DFT results

Formula, Symmetry, Case, Theory, Remark, E_form [eV]
Ag1 Au1 Pt2 Sc4, R-3m, "neutral platinum on the gold site (Pt_Au), 32-atom supercell, elemental reference states", r2SCAN, -, -0.97
Hf3Si2, P4/mbm, "neutral Hf vacancy (6-fold site), 30-atom cell, Hf-rich", HSE06, doubtful: it includes the strain energy of another functional's geometry, 4.27